Simulation summary

Task: estimate the r2SCAN+U result for epsilon-molybdic oxide.
Answer: net magnetization 0.00 μB per atom

Task: estimate the r2SCAN+rVV10 result for BeF2 (Cmc21).
Answer: net magnetization 0.00 μB per atom

Task: estimate the DFT-r2SCAN result for Cu₃Al₁₃O₂₆H₁₀ (R-3m).
Answer: net magnetization 0.00 μB per atom

Q: What does r2SCAN+rVV10 give for K₂CdZnP₂ (Pmma)?
A: The net magnetization is 0.00 μB per atom.

Task: estimate the DFT-HSE06 result for cubic aluminium phosphide.
Answer: net magnetization 0.00 μB per atom

Q: What does r2SCAN+rVV10 give for Zn₂AsI (Pna2₁)?
A: The net magnetization is 0.00 μB per atom.

Task: estimate the r2SCAN+rVV10 result for CuAsTe (C2/c).
Answer: net magnetization 0.00 μB per atom

Task: estimate the r2SCAN+U result for MoO(OH) (Pmn21).
Answer: net magnetization 0.00 μB per atom

Task: estimate the DFT-r2SCAN result for Ni₇Zn (Fm-3m).
Answer: net magnetization 0.54 μB per atom

Task: estimate the DFT-r2SCAN result for La₃Bi₂Te (Immm).
Answer: net magnetization 0.00 μB per atom

Task: estimate the DFT-r2SCAN result for ScZrTi (P-6m2) (remark: the magnetic order is undecided).
Answer: net magnetization 0.00 μB per atom

Task: estimate the r2SCAN+U result for V₂W₂O₁₁ (Cmm2).
Answer: net magnetization 0.00 μB per atom

Q: What does DFT-HSE06 give for InAl₄P₅ (I-4)?
A: The net magnetization is 0.00 μB per atom.

Q: What does DFT-r2SCAN give for Nb₂CN (R-3m)?
A: The net magnetization is 0.00 μB per atom.

Task: estimate the DFT-r2SCAN result for Cu₂₄OTe₁₆ (Pmm2).
Answer: net magnetization 0.00 μB per atom

Task: estimate the DFT-r2SCAN result for CsBaTaWO₆ (F-43m).
Answer: net magnetization 0.00 μB per atom